First-principles data

According to vdW-DF-cx, the (100) surface of Ta4WC5 (C2/m) (9.0 Å film) (remark: doubtful: it includes the strain energy of another functional's geometry) has a specific surface energy of 3.70 J/m2.
According to PBEsol+D3, the (100) surface of AuGa (Pnma) (9.1 Å film) (remark: doubtful: it includes the strain energy of another functional's geometry) has a specific surface energy of 1.50 J/m2.
According to MACE-MPA-0 (machine-learned potential), a (100) slab of KMnSb (P4/nmm, no. 129) (4.5 Å film) (remark: not the ground state) has a specific surface energy of 0.43 J/m2.
At the DFT (PBEsol) level, the (110) surface of Hf2VC3 (I4/mmm) (6.7 Å film) shows a specific surface energy of 1.53 J/m2.
According to PET-OMat-S (machine-learned potential), the (100) surface of SrPd2Sb (Pnma) (3.9 Å film) has a specific surface energy of 0.73 J/m2.
According to hybrid DFT (HSE06), a (001) slab of ZrCrB (P4/nmm, no. 129) (13.4 Å film) (remark: doubtful: it includes the strain energy of another functional's geometry) has a specific surface energy of 1.82 J/m2.
At the hybrid DFT (HSE06) level, a (001) slab of LaSc2Ga4 (Immm, no. 71) (8.8 Å film) (remark: doubtful: it includes the strain energy of another functional's geometry) shows a specific surface energy of 0.98 J/m2.
At the DFT (r2SCAN) level, a (010) slab of P4N6O (Pnnm, no. 58) (6.9 Å film) shows a specific surface energy of 1.16 J/m2.
At the DFT (r2SCAN) level, a (110) slab of Hf2TaRu (P4/mmm, no. 123) (6.8 Å film) shows a specific surface energy of 2.24 J/m2.
According to DFT (PBEsol), the (110) surface of monoclinic HfO2 (P21/c) (10.8 Å film) has a specific surface energy of 1.48 J/m2.
According to DFT (r2SCAN), a (110) slab of TaNbWRu (F-43m, no. 216) (6.7 Å film) has a specific surface energy of 3.04 J/m2.
According to r²SCAN+SOC, a (110) slab of Ag2Cu3Al8 (Cmmm, no. 65) (6.8 Å film) has a specific surface energy of 1.15 J/m2.
According to DFT-LDA, a (11-20) slab of BaSrSbI (R3m, no. 160) (7.3 Å film) has a specific surface energy of 0.72 J/m2.
At the DFT (PBEsol) level, a (110) slab of ScHfZnIn (P4mm, no. 99) (4.5 Å film) shows a specific surface energy of 1.47 J/m2.
At the hybrid DFT (HSE06) level, a (101) slab of Mg3PtAu2 (P4/mmm, no. 123) (12.1 Å film) (remark: doubtful: it includes the strain energy of another functional's geometry) shows a specific surface energy of 1.22 J/m2.
According to DFT (PBEsol), the (110) surface of Y2V2O7 (C2/m) (5.3 Å film) has a specific surface energy of 1.06 J/m2.
According to PET-OMat-S (machine-learned potential), the (11-20) surface of RbMnVBr6 (P312) (13.3 Å film) has a specific surface energy of 0.08 J/m2.
According to r²SCAN+SOC, a (0001) slab of Au2Ga2Sn (P6_3/mmc, no. 194) (12.8 Å film) has a specific surface energy of 0.85 J/m2.
According to PET-OMAD-S (machine-learned potential), a (11-20) slab of CuTiGe (P6_3mc, no. 186) (8.1 Å film) has a specific surface energy of 1.74 J/m2.
According to MACE-MPA-0 (machine-learned potential), a (100) slab of Pd7Cu5 (C2/m, no. 12) (7.2 Å film) (remark: doubtful: the cells may differ in a second way, such as a distortion that only some of them made, so their differences needn't come from the stated change) has a specific surface energy of 1.43 J/m2.
According to DFT (PBEsol), a (010) slab of InGa3N2Sb2 (Cm, no. 8) (9.5 Å film) has a specific surface energy of 0.34 J/m2.
According to DFT (r2SCAN), a (101) slab of La4Sc (I4/mmm, no. 139) (3.6 Å film) has a specific surface energy of 1.00 J/m2.
At the hybrid DFT (HSE06) level, a (10-10) slab of Ru5Ir (P-62m, no. 189) (16.2 Å film) (remark: doubtful: it includes the strain energy of another functional's geometry) shows a specific surface energy of 3.93 J/m2.
At the DFT (PBEsol) level, a (010) slab of Mg2Cd3S2Se3 (Cm, no. 8) (8.4 Å film) shows a specific surface energy of 0.43 J/m2.
At the HISS level, the (100) surface of La4Cu2O (I4/mmm) (9.8 Å film) (remark: doubtful: it includes the strain energy of another functional's geometry) shows a specific surface energy of 0.90 J/m2.
According to DFT (PBEsol), a (11-20) slab of BaAgBi (P-6m2, no. 187) (9.7 Å film) has a specific surface energy of 0.67 J/m2.
At the r²SCAN+rVV10 level, a (110) slab of CoAgCu4 (P4mm, no. 99) (3.7 Å film) shows a specific surface energy of 1.82 J/m2.
According to SevenNet-0 (machine-learned potential), a (110) slab of Rb2IrO2F4 (C2/m, no. 12) (5.2 Å film) has a specific surface energy of 0.26 J/m2.
At the DFT-LDA level, a (001) slab of Cs2PdH2 (Pnnm, no. 58) (13.6 Å film) (remark: doubtful: it includes the strain energy of another functional's geometry) shows a specific surface energy of 0.23 J/m2.
According to DFT (r2SCAN), a (010) slab of yttrium disulfide (C2/m, no. 12) (6.4 Å film) has a specific surface energy of 0.81 J/m2.
At the WC level, the (110) surface of Ba4CaAg (P4/mmm) (8.7 Å film) (remark: doubtful: it includes the strain energy of another functional's geometry) shows a specific surface energy of 0.56 J/m2.
According to EAM (force field), a (0001) slab of Ta2W3Mo2 (R-3m, no. 166) (12.9 Å film) has a specific surface energy of 3.16 J/m2.